First-principles data

Q: What does RPBE on r2SCAN+rVV10 geometries give for the short-circuited CoSi2/o-Hf0.5Zr0.5O2/CoSi2 heterostructure (polar Pca2_1 phase, Si-terminated electrodes, all layers (001)-oriented) (8 cation planes thick, ordered alloy, fluorite-type CoSi2 strained to fit the film, abrupt single-domain model, polarization counted from cubic fluorite, with 1/2 O added for each outermost cation at its top interface, polarized toward the top interface) (remark: the same calculation in HSE06 missed its lab check; the electrode is strained by up to 5.1%)?
A: The electron SBH at the interface on the tail side of the polarization vector is 1.30 eV, the n-type SBH (polarization into the interface) is 0.93 eV, the hole Schottky barrier height with polarization pointing away from the interface is 2.84 eV and the depth of the valence-band maximum below the electrode Fermi level (P toward the interface) is 3.20 eV.